amorphous SiO2 with 4.1 OH per nm², reaction Ru(acac)2(CO)2 → Ru(acac)2(CO)* + CO (Ru(acac)2(CO)2 = bis(acetylacetonato)dicarbonylruthenium), 1.45 nm² cell, gas at 10 Pa
functional: transition-state theory on HSE06-D3(BJ)//r2SCAN+rVV10
remark: r2SCAN+rVV10 missed its lab check on sticking probabilities; one patch of a glass that a learned potential made; the slab has a lower form; with estimated vibrations
log10(r_net / s⁻¹) per site at 150 °C, competing reactions neglected: -10.6
log10(r_net / s⁻¹) per site at 250 °C, competing reactions neglected: -9.3
log10(r_net / s⁻¹) per site at 350 °C, competing reactions neglected: -8.4
log10(r_net / s⁻¹) per site at 450 °C, competing reactions neglected: -7.8

amorphous Si3N4 with 4.3 NH2 and 4.3 NH per 100 Å² of surface, reaction N-H* + Mo(MeCp)(CO)2(NO) → N-Mo(CO)2(NO)* + MeCpH (Mo(MeCp)(CO)2(NO) = dicarbonyl(methylcyclopentadienyl)(nitrosyl)molybdenum), surface cell area 1.16 nm², p = 10 Pa
functional: transition-state theory on r2SCAN+rVV10
remark: this method missed its lab check on sticking probabilities; its edge-sharing tetrahedra may be unusually reactive; one patch of a glass that a learned potential made; the slab has a lower form; with estimated vibrations
log10(r_net / s⁻¹) per site at 150 °C, competing reactions neglected: -9.1
log10(r_net / s⁻¹) per site at 250 °C, competing reactions neglected: -7.8
log10(r_net / s⁻¹) per site at 350 °C, competing reactions neglected: -6.9
log10(r_net / s⁻¹) per site at 450 °C, competing reactions neglected: -6.2

bare Ru(0001), reaction Ru(PhEt)(Et-chd) → Ru(PhEt)* + Et-chd* (Ru(PhEt)(Et-chd) = (1-ethyl-1,4-cyclohexadiene)(ethylbenzene)ruthenium) at a full inhibitor layer of aniline (bound by aniline → C6H6N* + ½ H2; 1.9 per nm²), less one molecule per cell,, 1.57 nm² cell, gas at 10 Pa
functional: transition-state theory on r2SCAN+rVV10
remark: not checked against measurements; a by-product's leaving isn't counted; from a constrained structure, not a true saddle; the product can fall back, so it assumes a further step that takes 1 s; with estimated vibrations
log10(r_net / s⁻¹) per site at 150 °C, competing reactions neglected: -9.8
log10(r_net / s⁻¹) per site at 250 °C, competing reactions neglected: -5.5
log10(r_net / s⁻¹) per site at 350 °C, competing reactions neglected: -4.1

bare (110) face of tungsten, reaction HfCp(NMe2)3 → Hf(C5H5)(NMe2)2* + NMe2* (HfCp(NMe2)3 = (cyclopentadienyl)tris(dimethylamido)hafnium) at a full inhibitor layer of octylphosphonic acid (bound by OctPO3H2 → PC8H18O3* + ½ H2; 5.4 per nm²), surface cell area 1.48 nm², p = 10 Pa
functional: transition-state theory on optB88-vdW//r2SCAN+rVV10
remark: not checked against measurements; a structure isn't fully relaxed; a surface atom is drawn up, over an unknown barrier; from a constrained structure, not a true saddle; its electronic state is in doubt; the final products' energy is unknown; with estimated vibrations
log10(r_net / s⁻¹) per site at 150 °C, competing reactions neglected: -161.4
log10(r_net / s⁻¹) per site at 250 °C, competing reactions neglected: -131.9
log10(r_net / s⁻¹) per site at 350 °C, competing reactions neglected: -111.9